Simulation summary

* InTe in R-3m: r²SCAN+rVV10 electron band mass 0.26 m_0 [experiment: InTe (tetragonal, I4/mcm): electron mass 0.09 m_e]
* disodium triselenide (Na₂Se₃) in Pnma, #62: r2SCAN electron band mass 0.44 m_0
* Na3Ce2SmS6 in C2/m: r2SCAN electron band mass 1.60 m_0
* La₂Pt₂O₇ in Fd-3m, #227: r2SCAN electron band mass 1.20 m_0